Simulation summary

Mg2SnS4 in Fd-3m, cubic by MACE-MPA-0 (machine-learned potential) → longitudinal sound speed in the polycrystalline material 5.578 km s⁻¹, transverse wave speed cT in a polycrystalline solid 2.942 km s⁻¹, Debye temperature from elastic constants 351.6 K
cubic Laves phase LaFe2 by SevenNet-l3i5 (machine-learned potential) → longitudinal sound speed in the polycrystalline material 3.918 km s⁻¹, transverse wave speed cT in a polycrystalline solid 1.427 km s⁻¹, Debye temperature from elastic constants 186.5 K
VCuCd2 in P4/mmm, tetragonal by N12 (remark: not the ground state) → longitudinal sound speed in the polycrystalline material 4.171 km s⁻¹, transverse wave speed cT in a polycrystalline solid 2.182 km s⁻¹, Debye temperature from elastic constants 283.9 K
Hg3PbTe4 in P-43m by PBEsol → longitudinal sound speed in the polycrystalline material 2.417 km s⁻¹, transverse wave speed cT in a polycrystalline solid 0.751 km s⁻¹, Debye temperature from elastic constants 76.00 K
UPdCu4 in F-43m, cubic by MACE-MPA-0 (machine-learned potential) → longitudinal sound speed in the polycrystalline material 4.190 km s⁻¹, transverse wave speed cT in a polycrystalline solid 2.172 km s⁻¹, Debye temperature from elastic constants 295.0 K
Mn2AlZn in P4/mmm, tetragonal by r²SCAN → longitudinal sound speed in the polycrystalline material 5.396 km s⁻¹, transverse wave speed cT in a polycrystalline solid 3.270 km s⁻¹, Debye temperature from elastic constants 450.3 K
Na2LiGaF6 in Fm-3m, cubic by PET-MAD-S 1.6 (machine-learned potential) → longitudinal sound speed in the polycrystalline material 5.593 km s⁻¹, transverse wave speed cT in a polycrystalline solid 3.178 km s⁻¹, Debye temperature from elastic constants 470.3 K
CrGaF6 in R-3, rhombohedral by PBEsol → longitudinal sound speed in the polycrystalline material 4.828 km s⁻¹, transverse wave speed cT in a polycrystalline solid 3.230 km s⁻¹, Debye temperature from elastic constants 463.2 K
Rb3FeH6 in Fm-3m, cubic by PBEsol → longitudinal sound speed in the polycrystalline material 3.481 km s⁻¹
ordered Mo3As0.75P0.25 in Fm-3, cubic by PET-MAD-S 1.6 (machine-learned potential) → longitudinal sound speed in the polycrystalline material 6.012 km s⁻¹, transverse wave speed cT in a polycrystalline solid 3.180 km s⁻¹, Debye temperature from elastic constants 431.0 K
YPtMn in Pmma, orthorhombic by PBEsol (remark: not the ground state) → longitudinal sound speed in the polycrystalline material 4.141 km s⁻¹, transverse wave speed cT in a polycrystalline solid 2.051 km s⁻¹, Debye temperature from elastic constants 257.6 K
VWFe4 in F-43m, cubic by PET-OMat-S (machine-learned potential) → longitudinal sound speed in the polycrystalline material 5.219 km s⁻¹, transverse wave speed cT in a polycrystalline solid 2.838 km s⁻¹, Debye temperature from elastic constants 411.1 K
Zr4Rh4Sb3As in P-43m, cubic by SevenNet-l3i5 (machine-learned potential) → longitudinal sound speed in the polycrystalline material 4.906 km s⁻¹, transverse wave speed cT in a polycrystalline solid 2.288 km s⁻¹, Debye temperature from elastic constants 278.5 K
MnMo5 in Cmmm, orthorhombic by HSE06 (remark: not the ground state) → longitudinal sound speed in the polycrystalline material 6.113 km s⁻¹, transverse wave speed cT in a polycrystalline solid 3.183 km s⁻¹, Debye temperature from elastic constants 426.6 K
TiGa12 in Im-3, cubic by PET-OMat-S (machine-learned potential) → longitudinal sound speed in the polycrystalline material 3.361 km s⁻¹, transverse wave speed cT in a polycrystalline solid 1.326 km s⁻¹, Debye temperature from elastic constants 170.6 K
NbCo7 in Fm-3m, cubic by PET-OMat-S (machine-learned potential) → longitudinal sound speed in the polycrystalline material 5.595 km s⁻¹, transverse wave speed cT in a polycrystalline solid 3.040 km s⁻¹, Debye temperature from elastic constants 445.7 K
ScAgCuAl in F-43m, cubic by PET-OMat-S (machine-learned potential) → longitudinal sound speed in the polycrystalline material 4.816 km s⁻¹, transverse wave speed cT in a polycrystalline solid 2.279 km s⁻¹, Debye temperature from elastic constants 299.9 K
Au3Cu in Pm-3m, cubic by EAM (force field) → longitudinal sound speed in the polycrystalline material 3.713 km s⁻¹, transverse wave speed cT in a polycrystalline solid 1.303 km s⁻¹, Debye temperature from elastic constants 177.6 K
VRe2 in Fd-3m, cubic by MACE-MPA-0 (machine-learned potential) → longitudinal sound speed in the polycrystalline material 5.483 km s⁻¹, transverse wave speed cT in a polycrystalline solid 2.767 km s⁻¹, Debye temperature from elastic constants 367.0 K
Ba2CdSeO6 in Fm-3m, cubic by PBEsol → longitudinal sound speed in the polycrystalline material 5.536 km s⁻¹, transverse wave speed cT in a polycrystalline solid 3.017 km s⁻¹, Debye temperature from elastic constants 420.5 K
HfSb in P213, cubic by PET-OMat-S (machine-learned potential) → longitudinal sound speed in the polycrystalline material 3.852 km s⁻¹, transverse wave speed cT in a polycrystalline solid 1.984 km s⁻¹, Debye temperature from elastic constants 234.9 K
KCrS2O8 in P-3 by PBEsol → longitudinal sound speed in the polycrystalline material 4.592 km s⁻¹, transverse wave speed cT in a polycrystalline solid 2.934 km s⁻¹, Debye temperature from elastic constants 406.3 K
HfSTe in F-43m, cubic by r²SCAN → longitudinal sound speed in the polycrystalline material 3.259 km s⁻¹, transverse wave speed cT in a polycrystalline solid 1.850 km s⁻¹, Debye temperature from elastic constants 201.0 K
YTiCl6 in Fm-3m, cubic by SevenNet-l3i5 (machine-learned potential) → longitudinal sound speed in the polycrystalline material 5.275 km s⁻¹, transverse wave speed cT in a polycrystalline solid 2.806 km s⁻¹, Debye temperature from elastic constants 292.6 K
CrCo3 in Pm-3m by PET-OMat-S (machine-learned potential) → longitudinal sound speed in the polycrystalline material 5.763 km s⁻¹, transverse wave speed cT in a polycrystalline solid 3.795 km s⁻¹, Debye temperature from elastic constants 561.0 K
Hf2Mn2N in Cmmm, orthorhombic by r²SCAN → longitudinal sound speed in the polycrystalline material 4.781 km s⁻¹, transverse wave speed cT in a polycrystalline solid 2.949 km s⁻¹, Debye temperature from elastic constants 394.2 K
hcp In in P63/mmc by PBEsol → longitudinal sound speed in the polycrystalline material 2.541 km s⁻¹, transverse wave speed cT in a polycrystalline solid 0.657 km s⁻¹, Debye temperature from elastic constants 75.67 K [experimental value: In (A6 (tetragonal), I4/mmm): transverse speed of sound = 710 m/s; In (I4/mmm): longitudinal speed of sound = 2.56 km/s (polycrystal, 293 K), Debye temperature = 108 K]
CsGaCl3 in Fm-3m, cubic by PBEsol → longitudinal sound speed in the polycrystalline material 3.393 km s⁻¹, transverse wave speed cT in a polycrystalline solid 1.868 km s⁻¹, Debye temperature from elastic constants 204.9 K
TiFeCoIn in F-43m, cubic by MACE-MPA-0 (machine-learned potential) → longitudinal sound speed in the polycrystalline material 5.221 km s⁻¹, transverse wave speed cT in a polycrystalline solid 2.807 km s⁻¹, Debye temperature from elastic constants 385.0 K
LiMgPtSb in F-43m by MACE-MPA-0 (machine-learned potential) → longitudinal sound speed in the polycrystalline material 3.649 km s⁻¹, transverse wave speed cT in a polycrystalline solid 1.671 km s⁻¹, Debye temperature from elastic constants 216.1 K
CrFe3 in Pm-3m, cubic by MACE-MPA-0 (machine-learned potential) → longitudinal sound speed in the polycrystalline material 4.698 km s⁻¹, transverse wave speed cT in a polycrystalline solid 2.715 km s⁻¹, Debye temperature from elastic constants 405.5 K
TiTcPdAl in F-43m, cubic by PET-OMat-S (machine-learned potential) → longitudinal sound speed in the polycrystalline material 6.149 km s⁻¹, transverse wave speed cT in a polycrystalline solid 3.356 km s⁻¹, Debye temperature from elastic constants 455.5 K